First-principles data

Formula	Symmetry	Theory	K_0 [GPa]
Al4P3As	R-3m	HSE06	107
tetragonal ordered Na₀.₅Li₁.₅Se	P4̄m2, no. 115	PBEsol	32
PdNi5	Cmmm	EAM (force field)	168
orthorhombic Sn₂Si₂Ge₃C	Cmm2, no. 35	PBEsol	78
monoclinic K₃TaSe₃S	Cm, no. 8	PET-OMAD-S (machine-learned potential)	18
orthorhombic YScN₂	Pmmn, no. 59	PET-OMat-S+D3(BJ) (machine-learned potential)	177
tetragonal VZn₂Ga	P4/mmm, no. 123	PBEsol	137
rhombohedral strontium hexafluoroplumbate(IV)	R3̄, no. 148	HSE06	36
Hf3Si5	P-62m	MACE-MPA-0 (machine-learned potential)	132
tetragonal Ca₄Bi₂O	I4/mmm, no. 139	PBEsol	49
rhombohedral Ga₇P₃AsSb₃	R3m, no. 160	PET-MAD-S 1.6+D3(BJ) (machine-learned potential)	64
tetragonal Co₃RuPd₄Si₄	I4̄2m, no. 121	PBEsol	205